At the HSE06 ΔSCF on r²SCAN+rVV10 geometries level, a surface Y atom (bonded to 5 O, and to Cl of the adsorbate; 1.1 Å below the adsorbate-free surface's top heavy atom; Y-O 2.17 to 2.55 Å, Y-adsorbate Cl 2.91 Å) beside reacted HfCl4 (split into Cl3Hf (on O and Y) and Cl (on Y)) on clean bixbyite Y2O3(111) surface (surface concentration Γ = 0.52 nm⁻²) (remark: its lab check passed, but had no case like this; its calibration, in a metal, may not carry over; other products may be lower; less sure for a transition metal in a compound) shows a binding energy E_b of the yttrium 3d5/2 level with respect to the vacuum level of the surface without adsorbates (calibrated to one measured line) of 161.62 eV. At the DFT-r2SCAN level, a S-on-N substitution next to interstitial N (S(N)–N(i)) in wurtzite AlN in P63mc, No. 186 (charge 0, Cs symmetry, local vibrational mode: the 2nd highest of 2) (remark: may lie within the host's longitudinal optical band) shows a harmonic wavenumber of 941 cm⁻¹, an ω_harm (72-site cell, 1 k-point) of 929 cm⁻¹ and a harmonic vibrational frequency with the defect's ¹⁴N replaced by ¹⁵N of 921 cm⁻¹. At the PBEsol ΔSCF on HSE06 geometries level, an N atom (bonded to 1 Si at 1.94 Å and 3 Ga at 1.98 to 2.12 Å; 1.9 Å from the defect's centre; 0.6 Å into the GaN from the interface at the N face (000-1) of GaN) at a Si dangling bond (backed by three N) (charge +1; 0.6 Å into the amorphous Si3N4 from the interface at the N face (000-1) of GaN) in a stack of GaN/Si3N4 heterostructure formed on the polar surfaces of GaN (remark: atoms' shifts narrowly missed their lab check; one small model of the interface) shows a defect-induced shift in the N 1s binding energy of the same atom of 1.66 eV, an initial-state term of ΔE_B(N 1s) relative to the same atom in the defect-free model of 1.78 eV and a final-state relaxation contribution to the N 1s BE shift vs. the same atom with no defect of -0.12 eV. At the r²SCAN ΔSCF on r²SCAN+rVV10 geometries level, a Se atom (bonded to 2 H, and to Ti of the surface) of intact adsorbed H2Se on bare TiSi2 (001) substrate (C54 phase) (surface concentration Γ = 0.64 nm⁻²) (remark: not checked against measurements; the thin slab distorts; the surface is metastable, as it has a lower form; at best metastable, as a reacted form is lower) shows a shift in Se 3d5/2 core ionisation energy (binding energy plus adsorbate-free surface work function) relative to selenium attached to 2 H in H2Se gas of -2.16 eV, an initial-state Se 3d5/2 binding energy shift (vs. Se bound to 2 H in gaseous H2Se, work function of the adsorbate-free surface added) of 1.13 eV and a final-state (FS) term of the Se 3d5/2 CLS (ref. Se bound to 2 H in H2Se gas, adsorbate-free surface WF added) of -3.29 eV. According to DFT-r2SCAN, an In atom (bonded to 5 O; 3.79 Å from the defect) at interstitial H (charge -1; as H on metal; nearest metals Zn at 1.6 Å, Ga at 1.7 Å, Zn at 3.0 Å, Ga at 3.2 Å and In at 3.3 Å) in amorphous InGaZnO4 (cooled at 3 K/ps) (remark: such values missed their lab check, which had only other elements; a learned potential made the glass; usually not the lowest form at this charge) has a ¹¹⁵In nuclear quadrupole coupling constant (C_Q) of 190 MHz and an asymmetry η_Q of the quadrupole coupling tensor of 0.62. At the r²SCAN+rVV10 level, a surface O atom (bonded to H and Hf, and to Al of the adsorbate; donating an H bond to O; level with the adsorbate-free surface's top heavy atom) beside intact adsorbed Al(NMe2)3 on OH-terminated m-HfO2(-111) (terminal OH: 2.3 nm⁻², bridging OH: 2.3 nm⁻²) (surface concentration Γ = 0.76 nm⁻²) shows an oxygen–hydrogen bond length of 0.97 Å, an oxygen–hafnium bond length of 2.14 Å, an O–Al bond length to the adsorbate of 1.81 Å and a H···O hydrogen-bond length (as donor) of 2.05 Å. According to DFT-PBEsol, the band of the Mo-F stretch of F bonded to Mo (the higher in wavenumber of 2 such; one mode per cell) at the reacting site after the step O-H* + MoF6 → O-MoF5* + HF on hydroxylated α-Al2O3(0001) surface with 15.3 bridging OH groups per nm² (in-plane cell area of 1.4 nm²) (remark: the product may have lower forms) has a mean internuclear distance r of the bonds taking part in the stretch of 1.872 Å. According to PBEsol on HSE06 geometries, W on C's site in C in Fd-3m (charge +1, spin 1/2, about D2d symmetry, nucleus: C with 4 C at 1.52 to 1.55 Å, 3.94 Å from the atom with the most spin, mean of 8 alike) has an isotropic ¹³C hyperfine coupling constant of 2.39 MHz, a dipolar part of the ¹³C hyperfine interaction, (A∥ − A_iso)/2 of 0.60 MHz and a spin density integrated over the atom's Voronoi cell of 0.003 electrons. According to B2GP-PLYP-D3(BJ)//ωB97X-D3(BJ), gaseous CrCpF (name: (cyclopentadienyl)fluorochromium) (remark: not checked against measurements; spin-contaminated) has a vertical IE of 7.30 eV. According to transition-state theory with Eckart tunneling on ωB97M-V//ωB97X-D3(BJ), H2O oxidative addition at Ir(Me-amd)(CO)2 forming IrH(Me-amd)(OH)(CO)2 in the gas phase (Me-amd: N,N'-dimethylacetamidinate) (remark: this method missed its lab check on rates; may be far slower at low pressure) has a log₁₀ of the rate coefficient in cm³ molecule⁻¹ s⁻¹ at 100 °C in the high-pressure limit of -35.2, a log₁₀ of the rate coefficient in cm³ molecule⁻¹ s⁻¹ at 200 °C in the high-pressure limit of -30.8, a log₁₀ of the rate coefficient in cm³ molecule⁻¹ s⁻¹ at 300 °C in the high-pressure limit of -27.7 and a log₁₀ of the rate coefficient in cm³ molecule⁻¹ s⁻¹ at 400 °C in the high-pressure limit of -25.6. At the DFT-r2SCAN level, a F-on-O substitution next to a Li-on-Be substitution (FO–LiBe) in wurtzite BeO (energetically preferred configuration in each charge state) (remark: the pair may not be bound; not checked against measurements) shows an ε(0/2-) − E_v of 7.79 eV, a pressure coefficient of the (0/-2) charge transition level with respect to the valence band edge of 30 meV/GPa and a rate of change with pressure of E_C − E_T for the (0/-2) level of 19 meV/GPa. At the LDA + Kubo-Greenwood on PBEsol geometries level, randomly placed Nb atoms on Ru sites in Ru in P63/mmc (6.2 per 100 lattice sites, atoms at rest, averaged over directions) shows a ρ_res of 15.9 μΩ·cm and a concentration-normalised residual resistivity of the defects of 2.5 μΩ cm per % of sites.